Q: What does harmonic transition-state theory on rev-vdW-DF2 give for the reaction Ru(C6H6)(chd)* → Ru(C6H6)* + chd* on Ru(0001) precovered with 1.3 chd per nm² (1.59 nm² cell, chd: 1,3-cyclohexadiene) (remark: this method missed its lab check on clean surfaces' barriers; the search may have missed a lower arrangement of the layer; only an estimate, as no saddle converged; may be too fast, as any rise to the separated fragments isn't counted)?
A: The base-10 logarithm of the forward reaction rate constant in s⁻¹ at 200 °C is -22.1, the base-10 logarithm of the forward reaction rate constant in s⁻¹ at 300 °C is -15.8, the base-10 logarithm of the forward reaction rate constant in s⁻¹ at 400 °C is -11.3 and the base-10 logarithm of the reaction probability per incident gas molecule at 300 °C, if not blocked by the layer is -22.6.

Task: estimate the LAK ΔSCF on r2SCAN geometries result for an O atom (neighbours Ga at 1.86 Å (which has 4 O), Ga at 1.97 Å (5 O), In at 2.11 Å (6 O); 2.4 Å from the defect) at an O vacancy (charge 0; the missing O was bonded to 2 Ga and 1 Zn; nearest metals Zn at 1.5 Å, Ga at 1.6 Å, Ga at 2.3 Å, Ga at 2.5 Å and Ga at 3.4 Å) in a-InGaZnO (In:Ga:Zn = 2:1:1) (remark: not checked against measurements; a learned potential made the glass).
Answer: O 1s XPS binding energy shift vs. the mean over O atoms in the defect-free film 0.08 eV

Task: estimate the ωB97M-V/SMD//B3LYP-D4 result for the aqueous-phase Si-Si bond-breaking reaction of OH⁻ with the Si(OH)-Si dimer of a nine-atom Si(100) cage saturated with hydrogen (a cluster model of silicon) (3 further explicit waters, etchant at 1 mol/L, direct path with no adduct) (remark: this method missed its lab check; a lower path may exist).
Answer: largest free energy barrier at 25 °C measured from the reactants or any preceding minimum 65.6 kJ mol⁻¹, lg(k/s⁻¹) per bond from Eyring theory at 25 °C and c(etchant) = 1 mol/L 1.3 and Eyring log(k_2/M⁻¹ s⁻¹) per bond at 25 °C and infinite dilution 4.7

Task: estimate the r2SCAN+rVV10 result for the reaction O-H* + HfCl4 → O-HfCl3* + HCl at a full inhibitor layer of ethanol (bound by EtOH + OH* → C2H5O* + H2O; 4.7 per nm²), less one molecule per cell, on amorphous Ta2O5 with 4.7 OH per 100 Å² of surface (1.27 nm² cell) (remark: one patch of a glass that a learned potential made; the slab has a lower form).
Answer: d_TS(H–Cl), reacting atoms 1.41 Å, d_TS(Hf–O), reacting atoms 2.27 Å, d_TS(O–H), reacting atoms 1.44 Å and d_TS(Hf–Cl), reacting atoms 2.78 Å